First-principles data

DFT (PBEsol) gives a cluster of 5 Sn atoms on the clean β-Mo<sub>2</sub>N(001) surface (lowest-energy flat-lying configuration) a shortest Sn-Sn distance within the cluster of 3.08 Å, a shortest distance to a surface N atom of 2.73 Å, a net Bader charge on the cluster of -0.17 e, a net Hirshfeld spin moment on the cluster of 0.0 μB and an adhesion energy against the free cluster frozen in this shape (positive if bound) of 13.42 eV.
r²SCAN+rVV10 predicts that the clean GaN(10-10) surface with an adsorbed Sn_4 cluster (lowest-energy flat-lying configuration) has a shortest Sn-Sn distance within the cluster of 2.99 Å, a shortest distance to a surface N atom of 2.21 Å, a net Bader charge on the cluster of 1.56 e, a net Hirshfeld spin moment on the cluster of 0.0 μB and an adhesion energy against the free cluster frozen in this shape (positive if bound) of 8.70 eV.
r²SCAN+rVV10 predicts that 4-atom Sn cluster on α-SiO<sub>2</sub>(101) (cristobalite) with a surface F density of 4.9 nm⁻² (lowest-energy flat-lying configuration) (remark: the flat form isn't level) has a shortest Sn-Sn distance within the cluster of 2.81 Å, a shortest distance to a surface F atom of 3.17 Å, a net Bader charge on the cluster of 0.12 e, a net Hirshfeld spin moment on the cluster of 0.0 μB and an adhesion energy against the free cluster frozen in this shape (positive if bound) of 0.42 eV.
r²SCAN+rVV10 predicts that Sn_3 on hydroxylated α-Al<sub>2</sub>O<sub>3</sub>(0001) (15.3 bridging OH nm⁻²) (lowest-energy flat-lying configuration) (remark: may include a change of the surface itself; the flat form isn't level) has a shortest Sn-Sn distance within the cluster of 2.86 Å, a shortest distance to a surface O atom of 2.36 Å, a net Bader charge on the cluster of 0.08 e, a net Hirshfeld spin moment on the cluster of 1.7 μB and an adhesion energy against the free cluster frozen in this shape (positive if bound) of 1.19 eV.
r²SCAN+rVV10 gives a 6-atom Sn cluster on bare TiN(100) (lowest heaped or upright form) a shortest Sn-Sn distance within the cluster of 2.94 Å, a shortest distance to a surface N atom of 2.52 Å, a net Bader charge on the cluster of -0.69 e, a net Hirshfeld spin moment on the cluster of 0.0 μB and an adhesion energy against the free cluster frozen in this shape (positive if bound) of 5.05 eV.
DFT (PBEsol) gives a cluster of 6 Sn atoms on the clean (100) surface of distorted cubic TaN (lowest-energy flat-lying configuration) (remark: a soft, vacancy-free slab, unlike the real crystal) a shortest Sn-Sn distance within the cluster of 2.85 Å, a shortest distance to a surface N atom of 2.30 Å, a net Bader charge on the cluster of -0.50 e, a net Hirshfeld spin moment on the cluster of 0.0 μB and an adhesion energy against the free cluster frozen in this shape (positive if bound) of 9.14 eV.
r²SCAN+rVV10 predicts that a 4-atom Sn cluster on W(110) (lowest flat-lying form) has a shortest Sn-Sn distance within the cluster of 3.00 Å, a shortest distance to a surface W atom of 2.75 Å, a net Bader charge on the cluster of -0.10 e, a net Hirshfeld spin moment on the cluster of 0.0 μB and an adhesion energy against the free cluster frozen in this shape (positive if bound) of 13.27 eV.
r²SCAN+rVV10 predicts that tin cluster containing 4 atoms, supported on ruthenium(0001) (lowest-energy flat-lying configuration) (remark: the program warned about an electronic state) has a shortest Sn-Sn distance within the cluster of 3.08 Å, a shortest distance to a surface Ru atom of 2.68 Å, a net Bader charge on the cluster of 1.09 e, a net Hirshfeld spin moment on the cluster of 0.0 μB and an adhesion energy against the free cluster frozen in this shape (positive if bound) of 12.49 eV.
DFT (PBEsol) gives Sn_5 on bare β-Mo<sub>2</sub>N-type tetragonal W<sub>2</sub>N(001) (lowest-energy non-flat-lying structure) (remark: the surface is metastable, as it has a lower form) a shortest Sn-Sn distance within the cluster of 2.82 Å, a shortest distance to a surface N atom of 2.54 Å, a net Bader charge on the cluster of -0.06 e, a net Hirshfeld spin moment on the cluster of 0.0 μB and an adhesion energy against the free cluster frozen in this shape (positive if bound) of 11.90 eV.
r²SCAN+rVV10 gives a 5-atom Sn cluster on Si(111), with one H on each top Si atom (lowest flat-lying form) a shortest Sn-Sn distance within the cluster of 2.82 Å, a shortest distance to a surface H atom of 2.58 Å, a net Bader charge on the cluster of 0.10 e, a net Hirshfeld spin moment on the cluster of 1.9 μB and an adhesion energy against the free cluster frozen in this shape (positive if bound) of 0.51 eV.
r²SCAN+rVV10 predicts that the clean MgO(100) surface with an adsorbed Sn_6 cluster (lowest-energy flat-lying configuration) (remark: the flat form isn't level) has a shortest Sn-Sn distance within the cluster of 2.75 Å, a shortest distance to a surface O atom of 2.23 Å, a net Bader charge on the cluster of -0.20 e, a net Hirshfeld spin moment on the cluster of 0.0 μB and an adhesion energy against the free cluster frozen in this shape (positive if bound) of 2.59 eV.
r²SCAN+rVV10 gives tin cluster containing 4 atoms, supported on molybdenum(110) (lowest-energy non-flat-lying structure) a shortest Sn-Sn distance within the cluster of 2.92 Å, a shortest distance to a surface Mo atom of 2.69 Å, a net Bader charge on the cluster of -0.32 e, a net Hirshfeld spin moment on the cluster of 0.0 μB and an adhesion energy against the free cluster frozen in this shape (positive if bound) of 9.59 eV.
r²SCAN+rVV10 predicts that tin cluster containing 4 atoms, supported on copper(111) (lowest-energy flat-lying configuration) has a shortest Sn-Sn distance within the cluster of 3.03 Å, a shortest distance to a surface Cu atom of 2.57 Å, a net Bader charge on the cluster of 0.73 e, a net Hirshfeld spin moment on the cluster of 0.0 μB and an adhesion energy against the free cluster frozen in this shape (positive if bound) of 7.26 eV.
r²SCAN+rVV10 predicts that a 4-atom Sn cluster on graphene (lowest heaped or upright form) (remark: the heaped form may be barely stable, or a saddle) has a shortest Sn-Sn distance within the cluster of 2.82 Å, a shortest distance to a surface C atom of 3.75 Å, a net Bader charge on the cluster of 0.05 e, a net Hirshfeld spin moment on the cluster of 0.0 μB and an adhesion energy against the free cluster frozen in this shape (positive if bound) of 0.37 eV.